First-principles data

## BaSnF6 in No. 148
DFT-r2SCAN results
vertical energy gap from the conduction band edge to the next band up: 4.61 eV
minimum splitting between the top two valence bands near the VBM: 0.00 eV
m$_{h}$* along the lightest direction: 13.71 m_0
hole effective mass in the heaviest direction: 32.73 m_0
depth of the highest opposite-spin valence state below the valence band maximum: 0.00 eV
energy separation between the highest and second-highest valence bands at the VBM k-point: 0.10 eV

## monoclinic CuMgBeAlS$_{4}$ in P2$_{1}$/c
DFT-r2SCAN results
vertical energy gap from the conduction band edge to the next band up: 0.21 eV
minimum splitting between the top two valence bands near the VBM: 0.00 eV
m$_{h}$* along the lightest direction: 1.14 m_0
hole effective mass in the heaviest direction: 16.09 m_0
depth of the highest opposite-spin valence state below the valence band maximum: 0.00 eV
energy separation between the highest and second-highest valence bands at the VBM k-point: 0.03 eV

## monoclinic Ba$_{2}$SrAs$_{2}$S$_{6}$ in Cc
DFT-r2SCAN results
vertical energy gap from the conduction band edge to the next band up: 0.28 eV
minimum splitting between the top two valence bands near the VBM: 0.00 eV
m$_{h}$* along the lightest direction: 2.18 m_0
hole effective mass in the heaviest direction: 8.83 m_0
depth of the highest opposite-spin valence state below the valence band maximum: 0.00 eV
energy separation between the highest and second-highest valence bands at the VBM k-point: 0.15 eV

## hexagonal BaO (barium oxide) in P6$_{3}$/mmc
DFT-r2SCAN results
vertical energy gap from the conduction band edge to the next band up: 2.63 eV
minimum splitting between the top two valence bands near the VBM: 0.16 eV
m$_{h}$* along the lightest direction: 1.12 m_0
hole effective mass in the heaviest direction: 1.70 m_0
depth of the highest opposite-spin valence state below the valence band maximum: 0.00 eV
energy separation between the highest and second-highest valence bands at the VBM k-point: 0.53 eV

## monoclinic Ge$_{3}$SiO$_{8}$ in P2$_{1}$/c
DFT-r2SCAN results
vertical energy gap from the conduction band edge to the next band up: 2.40 eV
minimum splitting between the top two valence bands near the VBM: 0.30 eV
m$_{h}$* along the lightest direction: 1.20 m_0
hole effective mass in the heaviest direction: 1.89 m_0
depth of the highest opposite-spin valence state below the valence band maximum: 0.00 eV
energy separation between the highest and second-highest valence bands at the VBM k-point: 0.61 eV

## weberite-type La3TaO7 in Cmcm
r2SCAN+rVV10 results
vertical energy gap from the conduction band edge to the next band up: 0.36 eV
minimum splitting between the top two valence bands near the VBM: 0.03 eV
m$_{h}$* along the lightest direction: 1.06 m_0
hole effective mass in the heaviest direction: 5.16 m_0
depth of the highest opposite-spin valence state below the valence band maximum: 0.00 eV
energy separation between the highest and second-highest valence bands at the VBM k-point: 0.21 eV

## monoclinic LiZnBeAlS$_{4}$ in Pc
DFT-r2SCAN results
vertical energy gap from the conduction band edge to the next band up: 0.57 eV
minimum splitting between the top two valence bands near the VBM: 0.01 eV
m$_{h}$* along the lightest direction: 0.76 m_0
hole effective mass in the heaviest direction: 2.13 m_0
depth of the highest opposite-spin valence state below the valence band maximum: 0.00 eV
energy separation between the highest and second-highest valence bands at the VBM k-point: 0.07 eV

## monoclinic TlGa(SO$_{4}$)$_{2}$F$_{2}$ in P2$_{1}$/c
r2SCAN+rVV10 results
vertical energy gap from the conduction band edge to the next band up: 0.58 eV
minimum splitting between the top two valence bands near the VBM: 0.03 eV
m$_{h}$* along the lightest direction: 2.10 m_0
hole effective mass in the heaviest direction: 8.62 m_0
depth of the highest opposite-spin valence state below the valence band maximum: 0.00 eV
energy separation between the highest and second-highest valence bands at the VBM k-point: 0.14 eV